DFT results

Calculations on monoclinic AgBi₅Nb₄O₁₈ (Cm, No. 8) with r2SCAN shifted to the HSE06 gap yield a b-axis refractive index at 589 nm of 2.38, a refractive index (589 nm, 12° from c) of 2.38 and an index of refraction at 589 nm along a principal axis tilted 12° from a of 2.41.